DFT results

Li2IrCuZn2 (P-3m1)
functional: r²SCAN
shear modulus μ: 32 GPa
Young's modulus E: 85 GPa